monoclinic CuGa2Sc2 (C2/m) was studied in DFT-r2SCAN, where its intraband plasma frequency equals 2.90 eV, its rms band velocity at the Fermi level equals 3.42 ×10⁵ m/s, its ρλ equals 21.5 ×10⁻¹⁶ Ω m², its ωp,min equals 2.26 eV, its ωp,max equals 3.50 eV and its ρ × λ (best axis) equals 15.3 ×10⁻¹⁶ Ω m².

VCrPt3 (C2/c) was studied in DFT-r2SCAN, where its intraband plasma frequency equals 2.46 eV, its rms band velocity at the Fermi level equals 2.24 ×10⁵ m/s, its ρλ equals 21.0 ×10⁻¹⁶ Ω m², its ωp,min equals 2.06 eV, its ωp,max equals 3.09 eV and its ρ × λ (best axis) equals 16.2 ×10⁻¹⁶ Ω m².

Within DFT-r2SCAN, tetragonal Fe2Ge2Ho (I4/mmm) is found to have an intraband plasma frequency of 3.96 eV, an rms band velocity at the Fermi level of 5.73 ×10⁵ m/s, a ρλ of 19.9 ×10⁻¹⁶ Ω m², an ωp,min of 3.74 eV, an ωp,max of 4.37 eV and a ρ × λ (best axis) of 18.9 ×10⁻¹⁶ Ω m².

hexagonal AgCaSb (P63/mmc) was studied in r²SCAN+rVV10, where its intraband plasma frequency equals 0.50 eV, its rms band velocity at the Fermi level equals 3.42 ×10⁵ m/s, its ρλ equals 792 ×10⁻¹⁶ Ω m², its ωp,min equals 0.25 eV, its ωp,max equals 0.58 eV and its ρ × λ (best axis) equals 603 ×10⁻¹⁶ Ω m².

Within DFT-r2SCAN, tetragonal CoMg2Pt9 (P4/mmm) is found to have an intraband plasma frequency of 4.54 eV, an rms band velocity at the Fermi level of 3.86 ×10⁵ m/s, a ρλ of 9.99 ×10⁻¹⁶ Ω m², an ωp,min of 3.81 eV, an ωp,max of 4.86 eV and a ρ × λ (best axis) of 8.73 ×10⁻¹⁶ Ω m².

Within DFT-r2SCAN, tetragonal NbTa2 (I4/mmm) is found to have an intraband plasma frequency of 8.13 eV, an rms band velocity at the Fermi level of 5.97 ×10⁵ m/s, a ρλ of 4.69 ×10⁻¹⁶ Ω m², an ωp,min of 7.40 eV, an ωp,max of 8.48 eV and a ρ × λ (best axis) of 4.28 ×10⁻¹⁶ Ω m².

Within DFT-r2SCAN, Li2ScSbO (P4/mmm) is found to have an intraband plasma frequency of 1.34 eV, an rms band velocity at the Fermi level of 6.77 ×10⁵ m/s, a ρλ of 186 ×10⁻¹⁶ Ω m², an ωp,min of 0.91 eV, an ωp,max of 1.51 eV and a ρ × λ (best axis) of 144 ×10⁻¹⁶ Ω m².

tetragonal Hf4MnSb2Zr (I4/mcm) was studied in DFT-r2SCAN, where its intraband plasma frequency equals 2.95 eV, its rms band velocity at the Fermi level equals 3.12 ×10⁵ m/s, its ρλ equals 20.1 ×10⁻¹⁶ Ω m², its ωp,min equals 2.24 eV, its ωp,max equals 4.01 eV and its ρ × λ (best axis) equals 12.4 ×10⁻¹⁶ Ω m².

cubic CuIn12La4 (Im-3m) was studied in DFT-r2SCAN, where its intraband plasma frequency equals 3.70 eV, its rms band velocity at the Fermi level equals 5.24 ×10⁵ m/s and its ρλ equals 21.2 ×10⁻¹⁶ Ω m².

Within DFT-r2SCAN, UPdSn (P63/mmc) is found to have an intraband plasma frequency of 2.01 eV, an rms band velocity at the Fermi level of 2.68 ×10⁵ m/s, a ρλ of 35.5 ×10⁻¹⁶ Ω m², an ωp,min of 1.63 eV, an ωp,max of 2.62 eV and a ρ × λ (best axis) of 23.0 ×10⁻¹⁶ Ω m².

tetragonal As2Si2TaTi (P4mm) was studied in DFT-r2SCAN, where its intraband plasma frequency equals 3.62 eV, its rms band velocity at the Fermi level equals 5.23 ×10⁵ m/s, its ρλ equals 20.8 ×10⁻¹⁶ Ω m², its ωp,min equals 2.07 eV, its ωp,max equals 4.18 eV and its ρ × λ (best axis) equals 15.8 ×10⁻¹⁶ Ω m².

La2RhCu (P21/m) was studied in DFT-r2SCAN, where its intraband plasma frequency equals 3.86 eV, its rms band velocity at the Fermi level equals 4.35 ×10⁵ m/s, its ρλ equals 15.3 ×10⁻¹⁶ Ω m², its ωp,min equals 3.31 eV, its ωp,max equals 4.33 eV and its ρ × λ (best axis) equals 12.3 ×10⁻¹⁶ Ω m².

Th2Mn2Si2C (C2/m) was studied in DFT-r2SCAN, where its intraband plasma frequency equals 1.92 eV, its rms band velocity at the Fermi level equals 2.06 ×10⁵ m/s, its ρλ equals 29.2 ×10⁻¹⁶ Ω m², its ωp,min equals 1.76 eV, its ωp,max equals 2.04 eV and its ρ × λ (best axis) equals 25.9 ×10⁻¹⁶ Ω m².

Within DFT-r2SCAN, ZnIn5S8 (F-43m) is found to have an intraband plasma frequency of 2.91 eV, an rms band velocity at the Fermi level of 6.00 ×10⁵ m/s and a ρλ of 35.4 ×10⁻¹⁶ Ω m².

hexagonal ReSc3Te2Y3 (P-62m) was studied in DFT-r2SCAN, where its intraband plasma frequency equals 1.76 eV, its rms band velocity at the Fermi level equals 2.17 ×10⁵ m/s, its ρλ equals 38.4 ×10⁻¹⁶ Ω m², its ωp,min equals 1.64 eV, its ωp,max equals 1.97 eV and its ρ × λ (best axis) equals 28.8 ×10⁻¹⁶ Ω m².

hexagonal Al3Ni2Zr (P6/mmm) was studied in DFT-r2SCAN, where its intraband plasma frequency equals 4.44 eV, its rms band velocity at the Fermi level equals 5.27 ×10⁵ m/s, its ρλ equals 13.9 ×10⁻¹⁶ Ω m², its ωp,min equals 4.31 eV, its ωp,max equals 4.68 eV and its ρ × λ (best axis) equals 13.7 ×10⁻¹⁶ Ω m².

Within r²SCAN+rVV10, orthorhombic Bi2CoLa6 (Amm2) is found to have an intraband plasma frequency of 1.45 eV, an rms band velocity at the Fermi level of 2.06 ×10⁵ m/s, a ρλ of 52.1 ×10⁻¹⁶ Ω m², an ωp,min of 1.17 eV, an ωp,max of 1.64 eV and a ρ × λ (best axis) of 43.2 ×10⁻¹⁶ Ω m².

monoclinic Rh2Y5 (C2/c) was studied in DFT-r2SCAN, where its intraband plasma frequency equals 1.77 eV, its rms band velocity at the Fermi level equals 1.69 ×10⁵ m/s, its ρλ equals 29.0 ×10⁻¹⁶ Ω m², its ωp,min equals 1.75 eV, its ωp,max equals 1.82 eV and its ρ × λ (best axis) equals 27.8 ×10⁻¹⁶ Ω m².

Within DFT-r2SCAN, orthorhombic Fe3MgRh4 (Pmmm) is found to have an intraband plasma frequency of 4.46 eV, an rms band velocity at the Fermi level of 5.98 ×10⁵ m/s, a ρλ of 19.9 ×10⁻¹⁶ Ω m², an ωp,min of 4.23 eV, an ωp,max of 4.85 eV and a ρ × λ (best axis) of 15.0 ×10⁻¹⁶ Ω m².

Within DFT-r2SCAN, tetragonal GeRhSi2Sr (I4mm) is found to have an intraband plasma frequency of 4.06 eV, an rms band velocity at the Fermi level of 5.76 ×10⁵ m/s, a ρλ of 18.5 ×10⁻¹⁶ Ω m², an ωp,min of 3.91 eV, an ωp,max of 4.34 eV and a ρ × λ (best axis) of 16.6 ×10⁻¹⁶ Ω m².

rhombohedral ordered Hf0.5Zr0.5C (R-3m) was studied in DFT-r2SCAN, where its intraband plasma frequency equals 3.52 eV, its rms band velocity at the Fermi level equals 7.06 ×10⁵ m/s, its ρλ equals 29.7 ×10⁻¹⁶ Ω m², its ωp,min equals 3.52 eV, its ωp,max equals 3.53 eV and its ρ × λ (best axis) equals 29.5 ×10⁻¹⁶ Ω m².

Within DFT-r2SCAN, orthorhombic Ir2RhY3 (Cmmm) is found to have an intraband plasma frequency of 3.52 eV, an rms band velocity at the Fermi level of 5.16 ×10⁵ m/s, a ρλ of 22.7 ×10⁻¹⁶ Ω m², an ωp,min of 2.91 eV, an ωp,max of 3.81 eV and a ρ × λ (best axis) of 19.8 ×10⁻¹⁶ Ω m².

hexagonal MgPdSc (P-62m) was studied in DFT-r2SCAN, where its intraband plasma frequency equals 3.16 eV, its rms band velocity at the Fermi level equals 2.94 ×10⁵ m/s, its ρλ equals 16.6 ×10⁻¹⁶ Ω m², its ωp,min equals 2.46 eV, its ωp,max equals 4.23 eV and its ρ × λ (best axis) equals 8.91 ×10⁻¹⁶ Ω m².

orthorhombic Mg3Rh3Zn (Cmmm) was studied in DFT-r2SCAN, where its intraband plasma frequency equals 4.84 eV, its rms band velocity at the Fermi level equals 6.15 ×10⁵ m/s, its ρλ equals 13.5 ×10⁻¹⁶ Ω m², its ωp,min equals 4.65 eV, its ωp,max equals 5.13 eV and its ρ × λ (best axis) equals 12.0 ×10⁻¹⁶ Ω m².

monoclinic As2AuNSr6 (P21/c) was studied in r²SCAN+rVV10, where its intraband plasma frequency equals 0.45 eV, its rms band velocity at the Fermi level equals 1.56 ×10⁵ m/s, its ρλ equals 404 ×10⁻¹⁶ Ω m², its ωp,min equals 0.31 eV, its ωp,max equals 0.63 eV and its ρ × λ (best axis) equals 229 ×10⁻¹⁶ Ω m².

Within DFT-r2SCAN, tetragonal Mg5Pd4Sn (P4/mmm) is found to have an intraband plasma frequency of 6.35 eV, an rms band velocity at the Fermi level of 8.79 ×10⁵ m/s, a ρλ of 12.1 ×10⁻¹⁶ Ω m², an ωp,min of 5.69 eV, an ωp,max of 6.66 eV and a ρ × λ (best axis) of 10.6 ×10⁻¹⁶ Ω m².

Within DFT-r2SCAN, tetragonal CoCu2Ni5 (I4/mmm) is found to have an intraband plasma frequency of 4.25 eV, an rms band velocity at the Fermi level of 3.50 ×10⁵ m/s, a ρλ of 11.0 ×10⁻¹⁶ Ω m², an ωp,min of 4.00 eV, an ωp,max of 4.37 eV and a ρ × λ (best axis) of 10.4 ×10⁻¹⁶ Ω m².

Within DFT-r2SCAN, tetragonal Ca3HfRh4 (P4/mmm) is found to have an intraband plasma frequency of 4.95 eV, an rms band velocity at the Fermi level of 6.57 ×10⁵ m/s, a ρλ of 15.0 ×10⁻¹⁶ Ω m², an ωp,min of 4.81 eV, an ωp,max of 5.22 eV and a ρ × λ (best axis) of 14.7 ×10⁻¹⁶ Ω m².

orthorhombic Ag3Al2Ca (Cmmm) was studied in DFT-r2SCAN, where its intraband plasma frequency equals 5.46 eV, its rms band velocity at the Fermi level equals 8.37 ×10⁵ m/s, its ρλ equals 14.8 ×10⁻¹⁶ Ω m², its ωp,min equals 4.93 eV, its ωp,max equals 5.98 eV and its ρ × λ (best axis) equals 12.7 ×10⁻¹⁶ Ω m².

tetragonal AgAl4Ca2Zn3 (P-4m2) was studied in DFT-r2SCAN, where its intraband plasma frequency equals 5.87 eV, its rms band velocity at the Fermi level equals 8.42 ×10⁵ m/s, its ρλ equals 12.4 ×10⁻¹⁶ Ω m², its ωp,min equals 5.42 eV, its ωp,max equals 6.09 eV and its ρ × λ (best axis) equals 11.3 ×10⁻¹⁶ Ω m².

Within DFT-r2SCAN, tetragonal Au2RuZn5 (I4/mmm) is found to have an intraband plasma frequency of 5.02 eV, an rms band velocity at the Fermi level of 6.80 ×10⁵ m/s, a ρλ of 14.7 ×10⁻¹⁶ Ω m², an ωp,min of 3.52 eV, an ωp,max of 5.63 eV and a ρ × λ (best axis) of 11.7 ×10⁻¹⁶ Ω m².

orthorhombic Ca6In5Zn (Cmmm) was studied in DFT-r2SCAN, where its intraband plasma frequency equals 5.25 eV, its rms band velocity at the Fermi level equals 8.21 ×10⁵ m/s, its ρλ equals 15.7 ×10⁻¹⁶ Ω m², its ωp,min equals 4.20 eV, its ωp,max equals 5.71 eV and its ρ × λ (best axis) equals 13.4 ×10⁻¹⁶ Ω m².